Q: What does DD-PBE0 on HSE06 geometries give for F on O's site next to N on O's site in InGaZnO4 (P2/m) (Ga and Zn ordered in rows, charge +1, spin 1/2, on the O site with 2 Ga and 2 Zn at a mean 2.03 Å and the O site with 3 In and 1 Zn at a mean 2.12 Å, about Cs symmetry, nucleus: F with 1 Zn at 2.20 Å and 3 In at 2.29 to 2.30 Å, part of the defect, 2.86 Å from the atom with the most spin)?
A: The isotropic ¹⁹F hyperfine coupling constant is 18.6 MHz, the anisotropic ¹⁹F hyperfine constant b (A∥ = a + 2b) is 13.7 MHz and the integrated spin magnetization in the atom's Voronoi volume is 0.007 electrons.